With PBE0-D3(BJ)/SMD//B3LYP-D4 with no outer waters, we obtain for the solution equilibrium [Bi(C2H8NO)(OH)(H2O)5]^3+ + C2H7NO <=> [Bi(C2H6NO)(C2H8NO)(H2O)4]^3+ + 2 H2O with water as the solvent (ligand, in any protonation state: ethanolamine) (remark: the same calculation in ωB97M-V/SMD missed its lab check; the method's mean absolute error on like measurements is 10.0 log units) a common logarithm of the equilibrium binding constant at 25 °C of 9.8. With rev-vdW-DF2, we obtain for Nb in place of one Ti atom 0.8 Å below the Si/Ti-terminated TiSi(210) surface (axes b < c < a) a Nb height above the topmost atoms of the clean surface of -0.86 angstrom, a distance of Nb from the ideal lattice position of 0.03 angstrom, a d_min(Nb–Si) of 2.52 angstrom, a d_min(Nb–Ti) of 3.14 angstrom, an AIM atomic charge q_Nb of 0.74 e and a greatest distance moved by a host atom of 0.04 angstrom. Calculations on P42/nmc tetragonal ZrO2 containing 6.25% tin on the metal sites (clamped to the polar phase's (111) plane at 0% biaxial strain, in its own lowest orientation, one quasi-random Zr30Sn2O64 cell) with DFT (LDA) (remark: not checked against measurements) yield an average high-frequency dielectric constant ε_∞ of 5.55. With harmonic transition-state theory on RPBE//rev-vdW-DF2, we obtain for the reaction Mo((CH3)3CN)2(N(CH3)2)2* → Mo((CH3)3CN)(N(CH3)2)2* + (CH3)3CN* on Si-terminated tetragonal MoSi2(112) precovered with 4.8 Cl per nm² (1.65 nm² cell) (remark: the surface itself rearranges; the layer rearranges into a higher form than its reference, and a lower one may exist; only an estimate, as no saddle converged; may be too fast, as any rise to the separated fragments isn't counted; the reactant is unbound in this method, so this means little) a log10(k_1/s⁻¹), forward step, T = 200 °C of -24.5, a log10(k_1/s⁻¹), forward step, T = 300 °C of -18.2 and a log10(k_1/s⁻¹), forward step, T = 400 °C of -13.8.